Computed values

According to PBEsol+SOC, EuZnSbF [P4/nmm, tetragonal] (applied [001]–[100] shear of +0.75%) has a mean density of states in a window of roughly ±0.2 eV centred on EF of 1.267 states/eV per atom, a highest spin magnetic moment among all atomic sites of 6.576 μB and a maximum absolute site-resolved orbital moment m_orb of 0.206 μB.
At the GGA-PBEsol level, Ti2VSi3 [Amm2, orthorhombic] shows a mean density of states in a window of roughly ±0.2 eV centred on EF of 0.656 states/eV per atom.